First-principles data

We ran r2SCAN+rVV10 on rev-vdW-DF2 geometries on an ordered monolayer of the thiol C12H23F3S (R-SH → RS* + H*, R = 12,12,12-trifluorododecyl, H* on a surface anion) on bare α-Al2O3(0001) (2.56 molecules per nm², 1 per cell) (remark: this kind of calculation missed its lab check; such changes were mostly too negative) and found that its change in work function after coating, taken as the vacuum-level step with band bending neglected is 1.44 eV.